{"formula": "UReB₃", "sg": "P6₃/mmc", "case": "+2.4% [11-20] uniaxial strain", "xc": "WC", "density of states within about 0.2 eV of the Fermi level [states/eV per atom]": 0.749}
{"formula": "Ge₃Pb₅", "sg": "Fmm2", "xc": "HSE06", "density of states within about 0.2 eV of the Fermi level [states/eV per atom]": 0.173}
{"formula": "BaYFe4P4", "sg": "P4/mmm", "case": "at 3 GPa", "xc": "r²SCAN", "density of states within about 0.2 eV of the Fermi level [states/eV per atom]": 0.547, "shear modulus (Hill average) [GPa]": 91.08, "Young's modulus (Hill average) [GPa]": 222.2, "elastic constant C11 [GPa]": 305.2, "elastic constant C12 [GPa]": 87.45, "elastic constant C13 [GPa]": 77.35}
{"formula": "Nb2MnIr2NiAl2", "sg": "P-4m2", "xc": "LDA", "density of states within about 0.2 eV of the Fermi level [states/eV per atom]": 0.617}
{"formula": "Zr4Pd5In", "sg": "P4/mmm", "xc": "r2SCAN-L", "density of states within about 0.2 eV of the Fermi level [states/eV per atom]": 1.006}
{"formula": "NbSnPtS₆", "sg": "P3m1", "case": "sheared by +2.25% between the [1-100] and [11-20] axes", "xc": "MS-PBEl", "density of states within about 0.2 eV of the Fermi level [states/eV per atom]": 0.254}
{"formula": "MnAu₂Ga", "sg": "Fm-3m", "case": "at the lattice parameters of MnRh₂Ga", "xc": "GGA-PBEsol", "density of states within about 0.2 eV of the Fermi level [states/eV per atom]": 0.330, "mean Fermi velocity [10⁵ m/s]": 8.449, "spin polarisation near the Fermi level [%]": -11.29, "largest spin moment on one atom [μB]": 3.355}
{"formula": "Ni₃Ga", "sg": "I4/mmm", "xc": "OFR2", "density of states within about 0.2 eV of the Fermi level [states/eV per atom]": 1.333, "mean Fermi velocity [10⁵ m/s]": 1.807}
{"formula": "MgLa2CrO6", "sg": "R-3", "case": "+0.8% biaxial strain in the (0001) plane", "xc": "WC", "density of states within about 0.2 eV of the Fermi level [states/eV per atom]": 0.533, "spin polarisation near the Fermi level [%]": 100, "largest spin moment on one atom [μB]": 1.739}
{"formula": "AgHgF₃", "sg": "Pm-3m", "xc": "LDA", "density of states within about 0.2 eV of the Fermi level [states/eV per atom]": 0.191}
{"formula": "CoRuSb₂", "sg": "P2₁/m", "xc": "SCAN+rVV10", "density of states within about 0.2 eV of the Fermi level [states/eV per atom]": 0.370}
{"formula": "WMo2Pt2", "sg": "I4mm", "xc": "WC", "density of states within about 0.2 eV of the Fermi level [states/eV per atom]": 0.574}
{"formula": "TiSnS2Se2", "sg": "Cm", "case": "-0.8% uniaxial strain along [010]", "xc": "rev-vdW-DF2", "density of states within about 0.2 eV of the Fermi level [states/eV per atom]": 0.220}
{"formula": "LiTiSn2O6", "sg": "I4/m", "xc": "r2SCAN+SOC", "density of states within about 0.2 eV of the Fermi level [states/eV per atom]": 0.238}
{"formula": "zinc-blende iron mononitride", "sg": "F-43m", "xc": "r²SCAN", "density of states within about 0.2 eV of the Fermi level [states/eV per atom]": 0.569, "mean Fermi velocity [10⁵ m/s]": 3.991, "shear modulus (Hill average) [GPa]": 90.29, "Young's modulus (Hill average) [GPa]": 245.9, "elastic constant C11 [GPa]": 371.9, "elastic constant C12 [GPa]": 259.4}
{"formula": "Nb₂Co₄Si₃", "sg": "P-3m1", "xc": "BEEF-vdW", "density of states within about 0.2 eV of the Fermi level [states/eV per atom]": 0.854}
{"formula": "Pd2AuTe6", "sg": "P-31m", "case": "+2.4% biaxial strain in the (0001) plane, other dimensions held", "xc": "GGA-PBEsol", "density of states within about 0.2 eV of the Fermi level [states/eV per atom]": 0.535, "energy relative to the unstrained cell [meV/atom]": 15.12, "mean in-plane stress, positive in tension [GPa]": 3.917}
{"formula": "CoNiMn₂", "sg": "P-6m2", "case": "at the lattice parameters of CoNiPt₂", "xc": "AM05", "density of states within about 0.2 eV of the Fermi level [states/eV per atom]": 1.216, "spin polarisation near the Fermi level [%]": -61.41, "largest spin moment on one atom [μB]": 3.404}
{"formula": "ZnWN₂", "sg": "P6₃mc", "case": "under an applied pressure of 5 GPa", "xc": "LDA", "density of states within about 0.2 eV of the Fermi level [states/eV per atom]": 0.028}
{"formula": "rock-salt tantalum monocarbide", "case": "-3.6% biaxial (111) strain at constant perpendicular cell length", "xc": "MS-B86bl", "density of states within about 0.2 eV of the Fermi level [states/eV per atom]": 0.279, "mean Fermi velocity [10⁵ m/s]": 10.44, "energy relative to the unstrained cell [meV/atom]": 78.52, "mean in-plane stress, positive in tension [GPa]": -34.05}
{"formula": "MnTe", "sg": "P42/mnm", "lab value": "MnTe (NiAs type, P63/mmc): ordered moment 5 μB (for Mn)", "xc": "PBEsol+SOC", "remark": "not the ground state", "density of states within about 0.2 eV of the Fermi level [states/eV per atom]": 0.354, "largest spin moment on one atom [μB]": 4.338, "largest orbital moment on one atom, in size [μB]": 0.021}
{"formula": "Nb₅Ag₃", "sg": "Cmm2", "case": "at the lattice parameters of W₅Ag₃", "xc": "HSE06", "density of states within about 0.2 eV of the Fermi level [states/eV per atom]": 0.652}
{"formula": "ScSe3", "sg": "Cmcm", "xc": "LDA", "density of states within about 0.2 eV of the Fermi level [states/eV per atom]": 0.199}
{"formula": "Ti₂IrAl₅", "sg": "C2/m", "xc": "LAK", "density of states within about 0.2 eV of the Fermi level [states/eV per atom]": 0.455}